First-principles data

With r2SCAN meta-GGA, we obtain for ScAsTe (Pnma, #62) a density of 5.58 g/cm³, an energy above competing phases of 71 meV/atom, a cohesive energy of 4.13 eV/atom and a states at Fermi level of 0.09 per eV per atom.
With r2SCAN meta-GGA, we obtain for the (10-12) surface of Zr3Ti2Ge3 (P63/mcm) a surface energy of 2.04 J/m2.
Calculations on Mg4TeSe2S (Pmn21, #31) with HSE06 hybrid DFT yield a calculated band gap of 3.62 eV.
Calculations on Ti2Si2O7 (C2/m, #12) (compare: mixture) with BEEF-vdW (remark: relaxed again into space group P-1) yield a formation energy in BEEF-vdW of -2.765 eV per atom, a spread of the formation energy over BEEF-vdW's ensemble of 0.268 eV per atom, a spread of the energy above the mixture of its competing phases of 27 meV per atom and a share of the ensemble in which it lies below the mixture of its competing phases of 0.00 %.
Calculations on Ga2Ag2Se3S (C2, #5) with HSE06 with spin-orbit coupling yield a calculated band gap of 1.60 eV.
With r²SCAN+U, we obtain for Li2FeSiO4 (lithium iron silicate) (Pmn21, #31) a bulk modulus of 98 GPa.
With r²SCAN+rVV10, against HSE06's band edges, we obtain for Ni on the Bi site in Bi2SrO4 (C2/m, #12) a defect's donor level, below the conduction-band bottom of 2.96 eV, a defect's acceptor level, above the valence-band top of 2.05 eV, a defect's deepest level, from the nearer band edge of 1.68 eV, a peak of the defect's emission of 1.11 eV and a defect's classical barrier to capture of 0.33 eV.
With r²SCAN+rVV10, we obtain for Ba6Hf5S16 (I4/mmm) a magnetic moment of 0.00 μB/atom.
Calculations on Heusler SnFeCo2 (Fm-3m, #225) with r2SCAN meta-GGA yield a shear modulus of 85 GPa and a Young's modulus of 221 GPa.
With r2SCAN meta-GGA, we obtain for MgY4O6 (Cmcm, #63) a density of 5.33 g/cm³, an energy above competing phases of 336 meV/atom, a cohesive energy of 6.39 eV/atom and a states at Fermi level of 0.18 per eV per atom.
With r2SCAN meta-GGA, we obtain for a neutral missing Ni atom in AlNiNd (P-62m, #189) (Ni-rich) a formation energy of 0.67 eV.
Calculations on cubic magnesium phosphide (no spin) with r2SCAN meta-GGA yield a formation energy of -0.82 eV/atom. In experiments on Mg3P2 (Ia-3), the formation enthalpy is -464.42 kJ/mol, or -0.96269 eV/atom (298 K).